Simulation summary

compound  symmetry  functional  result
KCo2Se3  P2_1/m, no. 11  r²SCAN  mean Bader basin volume (K) 21.5 Å³; mean Bader basin volume (Co) 11.5 Å³; mean Bader basin volume (Se) 29.2 Å³
Na2NiS2  Cmc2_1, no. 36  r²SCAN  mean Bader basin volume (Na) 9.4 Å³; mean Bader basin volume (Ni) 15.4 Å³; mean Bader basin volume (S) 29.3 Å³
PbBiInCl6  P-31c, no. 163  r2SCAN+rVV10  mean Bader basin volume (Pb) 24.6 Å³; mean Bader basin volume (Bi) 20.4 Å³; mean Bader basin volume (In) 31.3 Å³; mean Bader basin volume (Cl) 35.2 Å³
ordered Sc3Hf0.5Zr1.5  P2_1/m, no. 11  r²SCAN  mean Bader basin volume (Sc) 16.0 Å³; mean Bader basin volume (Hf) 39.1 Å³; mean Bader basin volume (Zr) 34.4 Å³
ZrSn2Cl8  C2/m, no. 12  r2SCAN+rVV10  mean Bader basin volume (Zr) 11.8 Å³; mean Bader basin volume (Sn) 22.1 Å³; mean Bader basin volume (Cl) 30.8 Å³
Ce(CO3)2  I-42d, no. 122  r²SCAN  mean Bader basin volume (Ce) 15.1 Å³; mean Bader basin volume (C) 3.2 Å³; mean Bader basin volume (O) 13.9 Å³
Na5LaW4O16  I41/a  r²SCAN  mean Bader basin volume (Na) 9.0 Å³; mean Bader basin volume (La) 17.5 Å³; mean Bader basin volume (W) 10.9 Å³; mean Bader basin volume (O) 17.3 Å³
NbPt8Al2  C2/m  r²SCAN  mean Bader basin volume (Nb) 11.6 Å³; mean Bader basin volume (Pt) 18.2 Å³; mean Bader basin volume (Al) 4.8 Å³
Hf2MoB6  P6/mmm, no. 191  r²SCAN  mean Bader basin volume (Hf) 11.1 Å³; mean Bader basin volume (Mo) 12.8 Å³; mean Bader basin volume (B) 8.4 Å³
La8Bi5Sb  I-4, no. 82  r2SCAN+rVV10  mean Bader basin volume (La) 26.6 Å³; mean Bader basin volume (Bi) 44.0 Å³; mean Bader basin volume (Sb) 42.6 Å³
RbMnVCl6  C2  r2SCAN+U+rVV10  mean Bader basin volume (Rb) 28.6 Å³; mean Bader basin volume (Mn) 11.2 Å³; mean Bader basin volume (V) 9.4 Å³; mean Bader basin volume (Cl) 31.2 Å³
BiGa(SeO3)3  P212121  r²SCAN  mean Bader basin volume (Bi) 18.7 Å³; mean Bader basin volume (Ga) 6.9 Å³; mean Bader basin volume (Se) 16.2 Å³; mean Bader basin volume (O) 14.8 Å³
La3TiAs5  P6_3/mcm, no. 193  r²SCAN  mean Bader basin volume (La) 21.3 Å³; mean Bader basin volume (Ti) 10.4 Å³; mean Bader basin volume (As) 27.2 Å³
SrAgGaSn2  I-4m2, no. 119  r²SCAN  mean Bader basin volume (Sr) 21.6 Å³; mean Bader basin volume (Ag) 24.9 Å³; mean Bader basin volume (Ga) 23.0 Å³; mean Bader basin volume (Sn) 30.7 Å³
K2Sc2SnO6  C2/m, no. 12  r²SCAN  mean Bader basin volume (K) 18.9 Å³; mean Bader basin volume (Sc) 8.5 Å³; mean Bader basin volume (Sn) 10.3 Å³; mean Bader basin volume (O) 15.8 Å³
MgNi3Ga2  P6_3/mmc, no. 194  r²SCAN  mean Bader basin volume (Mg) 5.4 Å³; mean Bader basin volume (Ni) 14.6 Å³; mean Bader basin volume (Ga) 14.2 Å³
Ca3AsP2  P-62m  r2SCAN+rVV10  mean Bader basin volume (Ca) 14.5 Å³; mean Bader basin volume (As) 36.1 Å³; mean Bader basin volume (P) 34.1 Å³
Ti3Rh2Cu  P4/mmm  r²SCAN  mean Bader basin volume (Ti) 10.1 Å³; mean Bader basin volume (Rh) 20.2 Å³; mean Bader basin volume (Cu) 17.0 Å³
iron dinitride  Pnnm, no. 58  r²SCAN  mean Bader basin volume (Fe) 7.4 Å³; mean Bader basin volume (N) 8.3 Å³
Sr2Ir2Al3  C2/m, no. 12  r²SCAN  mean Bader basin volume (Sr) 20.0 Å³; mean Bader basin volume (Ir) 37.8 Å³; mean Bader basin volume (Al) 12.4 Å³
LiPaCl6  C2/m, no. 12  r2SCAN+rVV10  mean Bader basin volume (Li) 3.7 Å³; mean Bader basin volume (Pa) 17.5 Å³; mean Bader basin volume (Cl) 31.4 Å³
HfMnB4  Pbam  r²SCAN  mean Bader basin volume (Hf) 11.3 Å³; mean Bader basin volume (Mn) 8.9 Å³; mean Bader basin volume (B) 8.1 Å³
Ca3MoO6  R-3, no. 148  r²SCAN  mean Bader basin volume (Ca) 12.0 Å³; mean Bader basin volume (Mo) 8.4 Å³; mean Bader basin volume (O) 15.6 Å³
In4Sn5  C2/m, no. 12  r²SCAN  mean Bader basin volume (In) 25.8 Å³; mean Bader basin volume (Sn) 28.3 Å³
RbTi2Cl8  P-1  r2SCAN+U+rVV10  mean Bader basin volume (Rb) 29.1 Å³; mean Bader basin volume (Ti) 10.3 Å³; mean Bader basin volume (Cl) 33.3 Å³
Na2ErYTe4  P2/m, no. 10  r2SCAN+rVV10  mean Bader basin volume (Na) 10.0 Å³; mean Bader basin volume (Er) 16.9 Å³; mean Bader basin volume (Y) 16.3 Å³; mean Bader basin volume (Te) 48.3 Å³
Rh6PtZn  C2/m  r²SCAN  mean Bader basin volume (Rh) 14.2 Å³; mean Bader basin volume (Pt) 15.7 Å³; mean Bader basin volume (Zn) 10.3 Å³
TiTa6Rh  Amm2  r²SCAN  mean Bader basin volume (Ti) 10.9 Å³; mean Bader basin volume (Ta) 17.7 Å³; mean Bader basin volume (Rh) 20.2 Å³
EuYNi2Ge4  Amm2  r²SCAN  mean Bader basin volume (Eu) 18.6 Å³; mean Bader basin volume (Y) 15.9 Å³; mean Bader basin volume (Ni) 14.5 Å³; mean Bader basin volume (Ge) 20.4 Å³
Na2ZrTe2Se  C2/m  r2SCAN+rVV10  mean Bader basin volume (Na) 9.8 Å³; mean Bader basin volume (Zr) 14.7 Å³; mean Bader basin volume (Te) 45.8 Å³; mean Bader basin volume (Se) 38.6 Å³
TmCo4B  P6/mmm, no. 191  r²SCAN  mean Bader basin volume (Tm) 14.0 Å³; mean Bader basin volume (Co) 12.5 Å³; mean Bader basin volume (B) 8.2 Å³
In15Sn4Bi  P4/mmm, no. 123  r²SCAN  mean Bader basin volume (In) 26.0 Å³; mean Bader basin volume (Sn) 28.9 Å³; mean Bader basin volume (Bi) 32.4 Å³